formula; symmetry; case; theory; remark; result
gas-phase reaction NCl2 → NCl + Cl; -; -; a collision-limit estimate on ωB97M-V//PBE0-D3(BJ); not checked against measurements; "log10 of an upper bound on the high-pressure rate constant in s⁻¹ (200 °C) -5.2; log10 of an upper bound on the high-pressure rate constant in s⁻¹ (300 °C) -1.5; log10 of an upper bound on the high-pressure rate constant in s⁻¹ (400 °C) 1.1"
Si4O5N2/Si(001); -; "Si atom (bonded to 4 Si at 2.34 to 2.37 Å; 2.6 Å from the defect's centre; 7.5 Å into the Si from the interface) at interstitial H (charge -1; 7.9 Å into the Si from the interface) in a stack"; r2SCAN ΔSCF on HSE06 geometries; "atoms' shifts narrowly missed their lab check; one small model of the interface; the frozen core made Si's shifts 12% too large in test molecules"; core-level Si 2p binding-energy shift (relative to the mean line inside the Si without the defect) -0.56 eV
amorphous InGaZnO4 of low density (4.75 g/cm³); -; "In atom (bonded to 5 O; 2.86 Å from the defect) at an O vacancy (charge +2; the missing O was bonded to 1 In, 1 Ga and 2 Zn; nearest metals Zn at 2.0 Å, Ga at 2.1 Å, Zn at 2.1 Å, In at 2.9 Å and Zn at 3.1 Å)"; r2SCAN; "such values missed their lab check, which had only other elements; a learned potential made the glass"; "quadrupole coupling C_Q of ¹¹⁵In -302 MHz; field-gradient asymmetry η 0.55"
MgCl2(10-14); -; reaction Mg* + 2 Cl* + 2 CH3OH(g) → Mg vacancy + Mg(OCH3)2(g) + 2 HCl(g) at a top Mg atom (originally bonded to 5 Cl), 1.56 nm² cell; HSE06-D3(BJ)//r2SCAN+rVV10; r2SCAN+rVV10 missed its lab check on which materials etch; overall reaction energy per atom removed 5.31 eV
*CHCO → *CHC + *O over W(110); -; -; rev-vdW-DF2; this method missed its lab check; activation barrier from the adsorbed reactant 0.77 eV
the reaction Ru(dmbd)(CO)3(g) + 3 CH3OH(g) → Ru(s) + dmbd(g) + 3/2 CO2(g) + 3 HCHO(g) + 3/2 CH4(g); -; dmbd: 2,3-dimethylbutadiene; ωB97M-V with measured sublimation enthalpies; this method missed its lab check; reaction enthalpy at 298 K 0.44 eV
Ge–H bond cleavage by F⁻ in the germanium cluster model Ge(GeH3)F2–H in aqueous solution; -; 3 additional explicit water molecules, 1 M etchant, associative mechanism; LC-ωPBE-D3(BJ)/SMD//B3LYP-D4; "this method missed its lab check; the change with temperature is unreliable; ωB97M-V's barriers for Ge and SiGe are far above those from measured etch rates"; log10 of the Eyring rate per bond in s⁻¹ (80 °C, 1 mol/L of etchant) -10.9
gas-phase dissociative electron attachment e⁻ + MoMe5 → MoMe4 + CH3⁻; -; -; PBE0-D3(BJ)//ωB97X-D3(BJ); not checked against measurements; thermochemical threshold energy at 0 K 1.27 eV
alpha-quartz silicon(IV) oxide; -; S at the O position complexed with Ge at the Si position, charge state 0; r2SCAN; -; Bader charge of O (one atom 5.3 Å from the defect's centre) -1.63 e
dititanium nitride (Ti2N); P42/mnm; W at the Ti position, element-rich limits at μi = μi(pure element) or where a vacancy formation energy reaches zero, other compounds neglected; PBEsol on r2SCAN geometries; not checked against measurements; "solution energy (Ti-rich, W from bulk W) 1.45 eV; solution energy (N-rich, W from bulk W) -0.76 eV"
β-trisilicon tetranitride; -; O at the N position complexed with Mg at the Si position, most favourable atomic arrangement for each defect charge; HSE06; "the supercell may bias an open shell's anisotropy; not checked against measurements"; "slope of the formation energy with tensile biaxial strain in the (001) plane (charge +1, Fermi level at the valence band top) -240 meV/%; slope of the formation energy with tensile strain under uniaxial stress along [100] (charge +1, Fermi level at the valence band top, minimum over orientations) -124 meV/%; slope of the formation energy with tensile strain under uniaxial stress along [100] (charge +1, Fermi level at the valence band top, maximum over orientations) -41 meV/%"
reaction Mo((CH3)3CNH)(NH)* + H* → Mo(NH)* + (CH3)3CNH2* on Mo/N-terminated β-Mo2N(001); -; -; harmonic transition-state theory on r2SCAN+rVV10//rev-vdW-DF2; "the same calculation in rev-vdW-DF2 missed its lab check on barriers; the program warned about an electronic state; only an estimate, as no saddle converged"; log10 of the backward rate constant in s⁻¹ (300 °C, per site at unit coverages) 5.2